When AuO3Y in Pbcm is calculated with r²SCAN with the gap of HSE06, with independent particles, the largest principal refractive index at 532 nm is 2.53.